(1 0 0) BaPtIn₃ surface (P4/nmm, tetragonal), 7.2 Å thick; vdW-DF3-opt1 (remark: doubtful: it includes the strain energy of another functional's geometry); surface energy γ: 0.8 J/m²
MoAs₂ (Cmc2₁, orthorhombic); GGA-PBEsol; E_form: -0.3 eV atom⁻¹
ordered MoS₀.₅SeTe₀.₅, neutral Se vacancy (VSe) (site 1 of 2) in a sheet, 36-atom supercell, elemental reference states; mBEEF (remark: doubtful: it includes the strain energy of another functional's geometry); E_f: 2.7 eV
ordered Hf₀.₇₅Zr₀.₂₅O₂ (Amm2, orthorhombic), neutral O vacancy (VO) (site 1 of 6), 24-atom simulation cell; B1WC; calculated largest Eg near the Fermi energy: 3.055 eV; calculated electronic gap between occupied and empty levels: 2.250 eV
KIBr₂ (R-3m, rhombohedral), neutral I-on-Br antisite defect (IBr), 28-atom simulation cell; HSE; calculated largest Eg near the Fermi energy: 2.782 eV; calculated electronic gap between occupied and empty levels: 2.782 eV
ordered W₀.₅Mo₄.₅Ge₂Si (P1, triclinic), Sn on the Si site (SnSi) (next to 10 Mo), substituted fraction x = 1/4; GGA-PBEsol; energy of substitution: 1.9 eV
spinel Ge₃N₄; B3LYP; calculated largest Eg near the Fermi energy: 3.883 eV; calculated electronic gap between occupied and empty levels: 3.883 eV
SrRuAgP (P4/nmm), (100) surface, 6.0 Å film; DFT-LDA (remark: doubtful: it includes the strain energy of another functional's geometry); surface energy γ: 1.4 J/m²
NiPdIr4Si4 (C2/m); DFT-LDA; calculated energy band gap: 0.0 eV
BaAg₂Ge₂ (I4/mmm, tetragonal), Ga on the Ge site (GaGe), Ga doping level: 10%; AM05; electronic DOS in a window of about ±0.4 eV centered on the Fermi energy: 0.390 states/eV per atom
(10-10) MnCuGa surface (P6₃/mmc, hexagonal), 10.6 Å thick; GGA-PBEsol; work function Φ: 4.7 eV
Sr₄RhAg, film with its surfaces parallel to the (010) planes, slab thickness of about 14 Å, surface indexed in the ordered cell; HSEsol; electronic DOS in a window of about ±0.2 eV centered on the Fermi energy: 0.557 states/eV per atom
ordered Sr₀.₅Ca₀.₅Pd₂In (P-6m2, hexagonal), neutral In-on-Ca antisite defect (InCa), 32-atom simulation cell; r2SCAN+SOC; electronic DOS in a window of about ±0.4 eV centered on the Fermi energy: 0.436 states/eV per atom
LiNbO₂ (P6₃/mmc, hexagonal), Sb on the Li site (SbLi), substituted fraction x = 1/8; HSE; calculated largest Eg near the Fermi energy: 1.080 eV; calculated electronic gap between occupied and empty levels: 1.080 eV; total spin magnetic moment of the cell: 2 μ_B; maximum local spin moment: 0.538 μ_B
Cd₅ZnS₂Se₄ (Cm, monoclinic), neutral Cd vacancy (VCd) (site 3 of 5), 36-atom supercell, elemental reference states; r²SCAN; E_f: 4.0 eV
FeNiZn2 (P4/mmm); PET-OMat-S (machine-learned potential); Hill shear modulus: 61.22 GPa; Young's modulus (Voigt–Reuss–Hill average): 159.3 GPa; elastic tensor component C11: 237.8 GPa; elastic tensor component C12: 51.73 GPa; elastic tensor component C13: 113.0 GPa; elastic tensor component C33: 168.5 GPa